Computed values

| formula | space group | theory | birefringence Δn at 589 nm | real refractive index (589 nm) | calculated offset of the absorption edge above Eg [eV] |
|---|---|---|---|---|---|
| Hg3Ge3Si5O17 | C2 | an independent-particle absorption spectrum (r2SCAN, shifted to HSE06's gap) | 0.608 | 2.04 | 0.65 |